1. LaCN₂F [P2₁/m, no. 11]: AM05 computed band gap 2.90 eV
2. Ag₂Cu₂In [R3̄m, no. 166], (101̄1) face, 10.0 Å film: HSE06 computed band gap 0.00 eV
3. Ti₃Ni [Cmcm, no. 63]: HSE06 computed band gap 0.00 eV
4. Cs2ThI6 [Fm-3m], (111) surface, 13.7 Å film: MVS computed band gap 3.91 eV